Computed values

compound & space group & functional & heat of formation [eV per atom] \\
\hline
BaSr3Te4 & P4/mmm & r2SCAN+D4 & -2.05 \\
Ra₂ZrSnO₆ & Fm3̄m, #225 & r2SCAN & -2.97 \\
Ag4Zr2Se3S3 & Cm & PBEsol & -0.74 \\
LuMoO4I & C2/m & PBEsol & -2.35 \\